DFT results

Formula & System & Functional & Remark & Oxygen-17 quadrupolar coupling C_Q [MHz] & η (EFG) \\
\hline
low-density amorphous InGaZnO4 (4.75 g/cm³) & O atom (bonded to 2 In and 2 Zn at 2.05 to 2.21 Å), defect-free, melt-quenched sample 4 & r2SCAN & such values missed their lab check; a learned potential made the glass & 2.39 & 0.78 \\